H loss from Si3H8* to give SiH3SiHSiH3* and H* on the Si-terminated (112) facet of tetragonal-phase WSi2 already carrying 12.9 O adatoms per nm², A = 1.24 nm²; optB88-vdW//rev-vdW-DF2 (remark: the same calculation in rev-vdW-DF2 missed its lab check on clean surfaces' barriers; the surface itself rearranges; it may split as it lands; may include a further rebuilding of the surface); energy barrier for the surface reaction from the adsorbed initial state 1.28 eV
Mn at the (11-24)[1-100] symmetric tilt grain boundary in hcp Ru, substitutional at Ru site, 3.1 solute atoms/nm²; LDA + Landauer transport (remark: the same calculation in r2SCAN missed its lab check on pure metals' clean boundaries; what a magnetic solute adds depends strongly on the functional; may not be converged); spin-up areal resistance 1.29 fΩ m²; RA_↓ 1.38 fΩ m²
HfZrO4 in Pc, Sr on Hf's site next to Ta on Hf's site, polar orthorhombic phase, Hf and Zr in alternate (001) planes, charge 0, spin 1/2, about C1 symmetry, nucleus: Sr with 8 O at 2.32 to 3.05 Å, part of the defect, 2.33 Å from the atom with the most spin; hybrid DFT (HSE06) (remark: this charge is never the stable one; the isotropic part lacks core polarization); isotropic hyperfine interaction constant A_iso for ⁸⁷Sr -19.2 MHz; b(⁸⁷Sr) (hyperfine convention A∥ = a + 2b) -6.84 MHz
C in Fd-3m, B on C's site next to S on C's site, charge 0, spin 1/2, about Cs symmetry, nucleus: S with 3 C at 1.70 to 1.76 Å and 1 B at 1.72 Å, part of the defect and with the most spin; r²SCAN on HSE06 geometries; spin density integrated over the atom's Voronoi cell 0.333 electrons
conversion of Ni(CH3N(CH3)CH2C(CH3)O) to Ni plus CH3N(CH3)CH2C(CH3)O (all adsorbed) on a Ni2Al3(10-11) slab terminated by Al atoms; optB88-vdW//rev-vdW-DF2 (remark: this method puts whole depositions too far uphill); reaction energy for separately adsorbed reactants and products -0.31 eV
MoO2Br2 on CO/Mo(321) at a precoverage of 7.2 CO/nm², A = 1.11 nm²; rev-vdW-DF2 (remark: this method missed its lab check on clean surfaces; the layer rearranges into a higher form than its reference, and a lower one may exist; it may split as it lands; an adsorbed state may be short-lived); change in adsorbate binding energy from the clean surface (positive = weakened, negative = strengthened) 1.93 eV
surface reaction COH_ads → CO_ads + H_ads on single-crystal Ir(100); rev-vdW-DF2 (remark: this method missed its lab check); energy barrier for the surface reaction from the adsorbed initial state 0.84 eV
amorphous In-Ga-Zn oxide (In:Ga:Zn = 2:1:3), Zn atom (bonded to 4 O; 3.95 Å from the defect) at an O vacancy holding one H (charge -1; as H on metal; the missing O was bonded to 2 In and 2 Zn; nearest metals Zn at 1.5 Å, In at 1.7 Å, Zn at 2.1 Å, In at 2.5 Å and In at 3.5 Å); LAK on r²SCAN geometries (remark: such values missed their lab check; a learned potential made the glass; it may ionize in a larger cell; metals trap two of the electrons, and in HSE06 such forms are almost never as stable as charge +1); zinc-67 quadrupolar coupling C_Q 25.7 MHz
(-111)-oriented monoclinic ZrO2 after surface hydroxylation (4.5 × 10¹⁴ OH/cm² in bridging sites), C atom (bonded to 2 H and 2 C; one of 4 alike) of intact adsorbed HexSH, adsorption density 0.75 nm⁻²; r²SCAN ΔSCF on r²SCAN+rVV10 geometries (remark: its lab check passed, but had no case like this; at best metastable, as a reacted form is lower); E_B(C 1s) (adsorbate-free surface E_vac = 0, calibrated to one experimental line) 289.80 eV
wurtzite ZnO with Li on 25% of the cation sites and Ga on 25% of the cation sites, stress-free, one quasi-random Zn24Li12Ga12O48 cell, uniform polarization reversal through the layered hexagonal structure; DFT (PBEsol) (remark: not checked against measurements); ferroelectric switching energy barrier 76.7 meV per formula unit; energy difference between the reversed and initial states at fixed dopant positions 9.0 meV per formula unit; P_s along c (ΔP/2) 84.7 μC cm⁻²
(001)-oriented monoclinic HfO2 after surface hydroxylation (7.6 × 10¹⁴ OH/cm² in bridging sites), Cl atom (bonded to Cl) of intact adsorbed Cl2, adsorption density 0.95 nm⁻²; PBEsol ΔSCF on r²SCAN+rVV10 geometries (remark: not checked against measurements; less sure, as electrons probably drifted into a level that the hole pulls down); Cl 2p3/2 core-level shift with respect to Cl bound to another Cl in gaseous Cl2 -3.37 eV
hydroxylated α-cristobalite SiO2(101) (single silanols, 4.9 OH/nm²), band of the bend of OH bonded to Si (the lower in wavenumber of 2 such; one mode per cell) at the reacting site after the step O-H* + SiMe3(NC4H8) → O-SiMe2(NC4H8)* + CH4, simulation cell of 1.6 nm²; DFT (PBEsol) (remark: not checked against measurements; the product may have lower forms; rough, from few k-points); in-plane infrared intensity I_x + I_y per cell 7.6 km/mol